DFT results

Q: What does r2SCAN give for Ga3In2As3Sb2 (R3m) (ε_[0001] = -0.75%, uniaxial)?
A: The cell volume per atom is 27 Å³/atom.

Task: estimate the r²SCAN+SOC result for Ca3In2As4 (C2/m) (remark: doubtful: it includes the strain energy of another functional's geometry).
Answer: formation energy per atom -0.9 eV/atom

Q: What does HSE06 give for Al2Ni5Co (I4/mmm) (with the lattice vectors of Ni5PtAl2)?
A: The DOS near E_F (about ±0.2 eV) is 0.341 states/eV per atom, the spin polarization near the Fermi level is -16.67 % and the maximum local spin moment is 2.024 Bohr magnetons.

Task: estimate the r2SCAN result for Au3PdZr2 (P4mm).
Answer: lattice parameter a 3.552 Å, unit cell dimension c 8.715 Å, density ρ 13.29 g/cm^3 and average distance from each atom to its closest neighbor 2.867 Å

Q: What does MACE-MPA-0 (machine-learned potential) give for Sn2Cd4SeTe5 (P3m1)?
A: The G_Hill is 16.95 GPa, the Young's modulus (Voigt–Reuss–Hill average) is 45.04 GPa, the C11 is 66.48 GPa, the C12 is 33.80 GPa, the C13 is 32.63 GPa and the C33 is 63.41 GPa.

Q: What does BLYP give for FeV (Imma)?
A: The magnetic moment per atom is 0.6 μB/atom.
When FeV (CuZn type, Pm-3m) is measured, the saturation moment per atom is 0.49 μB (0 K, ordered state).

Task: estimate the r²SCANh result for Ta2ScLuO8 (P2) (+0.75% equibiaxial strain in (100)).
Answer: calculated band-gap energy 5.5 eV

Task: estimate the PBEsol result for Ru2CoAl4 (P4/mmm).
Answer: B_0 170 GPa